{"formula": "TaCp(CO)2 adsorbed on Si-terminated TaSi2(10-12)", "xc": "rev-vdW-DF2", "remark": "the surface itself rearranges", "d_min(Ta–Si), adsorbate Ta to surface Si [Å]": 2.54, "shortest bond from adsorbate Ta to surface Ta [Å]": 3.15, "d_min(C–Si), adsorbate C to surface Si [Å]": 2.09, "d_min(C–Ta), adsorbate C to surface Ta [Å]": 2.20, "d_min(O–Ta), adsorbate O to surface Ta [Å]": 2.04, "longest tantalum-carbon bond length in the adsorbate [Å]": 2.42}